r²SCAN+rVV10 on r²SCAN geometries gives one impact of a neutral 25 eV Ne atom on (2×1)-reconstructed silicon (100) surface with one chlorine atom bonded to each dimer atom (polar angle 0°, aim 0.1 Å from highest Si, trajectory clearing Cl at 1.9 Å above the top by 0.75 Å and Si at the top by 0.10 Å, T_slab = 0 K) (remark: not checked against measurements; one trajectory, not a mean) a total-energy difference, final state (relaxed slab, departed species at rest) minus initial state (undisturbed slab, free projectile) of 6.92 eV. RPBE on r²SCAN geometries gives one impact of a neutral 50 eV Ar atom on Cl-exchanged α-quartz SiO₂(0001) (9.7 geminal silanols per nm², 6.3 OH→Cl exchanges per nm²) (normal incidence, aimed 0.1 Å from the highest Si atom, on a line passing 1.97 Å from Cl 2.7 Å above the top and 1.32 Å from H 1.7 Å above the top, slab at 0 K) (remark: not checked against measurements; a longer run might end differently; one trajectory, not a mean) a total-energy difference, final state (relaxed slab, departed species at rest) minus initial state (undisturbed slab, free projectile) of 3.66 eV. r2SCAN predicts that one impact of a neutral 15 eV Ar atom on F-bearing amorphous Al₂O₃, rearranged (polar angle 0°, aim 0.1 Å from highest Al, trajectory clearing F at 1.3 Å above the top by 0.84 Å and Al at the top by 0.10 Å, T_slab = 0 K) (remark: not checked against measurements; one trajectory, not a mean; a learned potential made the glass) has a total-energy difference, final state (relaxed slab, departed species at rest) minus initial state (undisturbed slab, free projectile) of 1.37 eV. r2SCAN gives one impact of a neutral 25 eV Ar atom on hydroxylated m-HfO₂(1̄11) (2.3 terminal + 2.3 bridging OH nm⁻²) (along the normal, straight-in line passing 0.89 Å from O (z = −1.8 Å) and 1.97 Å from O (z = −1.3 Å), z from the top, slab at 0 K) (remark: not checked against measurements; one trajectory, not a mean; too near zero to tell its sign) a total-energy difference, final state (relaxed slab, departed species at rest) minus initial state (undisturbed slab, free projectile) of 0.20 eV. RPBE on r²SCAN geometries gives one impact of a neutral 25 eV Ar atom on bare amorphous InGaZnO₄ (incidence along the surface normal, lateral distance 0.86 Å to the O atom 2.0 Å below the top and 1.02 Å to the Zn atom 2.0 Å below the top, slab temperature 0 K) (remark: not checked against measurements; one trajectory, not a mean; a learned potential made the glass) a total-energy difference, final state (relaxed slab, departed species at rest) minus initial state (undisturbed slab, free projectile) of 1.64 eV. r²SCAN+rVV10 on r²SCAN geometries predicts that one impact of a neutral 25 eV Ar atom on Cu(110) without adsorbates (incidence along the surface normal, lateral distance 1.25 Å to an Cu atom at the top and 1.01 Å to an Cu atom 1.1 Å below the top, slab temperature 0 K) (remark: not checked against measurements; one trajectory, not a mean) has a total-energy difference, final state (relaxed slab, departed species at rest) minus initial state (undisturbed slab, free projectile) of 0.95 eV. PBEsol on r²SCAN geometries predicts that one impact of a neutral 50 eV Ar atom on bare (100)-oriented MgO surface (incident along the normal, on a line that passes 0.62 Å from O at the top and 1.48 Å from Mg at the top, slab at 0 K) (remark: not checked against measurements; one trajectory, not a mean) has a total-energy difference, final state (relaxed slab, departed species at rest) minus initial state (undisturbed slab, free projectile) of 12.73 eV.